Computed values

crystal  symmetry  case  theory  lowest optical phonon at the zone centre (negative if imaginary) [cm⁻¹]
AlAs₂In₃Sb₂  R3m  -2.4% biaxial strain in the (0001) plane  MACE-MPA-0 (machine-learned potential)  25.40